First-principles data

Crystal; Case; Method; Length of the shortest copper–copper bond [Å]; Longest Cu–Cu bond [Å]; r(Cu_surf–C_ads) [Å]
clean Cu(111); "surface Cu atom (bonded to 9 Cu, and to C of the adsorbate; 0.1 Å above the adsorbate-free surface's top heavy atom; one of 3 alike) beside intact adsorbed benzaldehyde, θ = 1.14 nm⁻²"; r2SCAN+rVV10; 2.49; 2.66; 2.22